Simulation summary

formula, space group, functional, result
C5H12ClNO, #14, r2SCAN+rVV10, hole mass (along b) 5.5 m_e; hole mass (at 2° from the normal to the bc plane) 6.4 m_e; hole mass (at 2° from c) 49 m_e
Zn2Sn2SbAs3, #5, r2SCAN+rVV10, hole mass (at 19° from a) 0.11 m_e; hole mass (along b) 0.32 m_e; hole mass (at 19° from the normal to the ab plane) 1.2 m_e
C10H12AgF3N2O2, #2, r2SCAN+rVV10, hole mass (at 3° from [1−10]) 1.8 m_e; hole mass (at 3° from the normal to the ab plane) 3.2 m_e
Cd2Pt3O8, #166, r²SCAN, hole mass (in the ab plane) 6.7 m_e; hole mass (along c) 5.6 m_e
MnTl2SnPo4, #121, r2SCAN+rVV10, hole mass (in the ab plane) 0.37 m_e; hole mass (along c) 1.9 m_e
RbInF4·2H2O, #15, r²SCAN, hole mass (at 15° from the normal to the bc plane) 4.5 m_e; hole mass (at 15° from c) 16 m_e; hole mass (along b) 19 m_e
CaFe2O4-type strontium scandate, -, r²SCAN, hole mass (along a) 2.1 m_e; hole mass (along c) 2.1 m_e; hole mass (along b) 3.3 m_e
C28H10F10, #2, r2SCAN+rVV10, hole mass (along b) 2.4 m_e; hole mass (at 5° from the normal to the ab plane) 15 m_e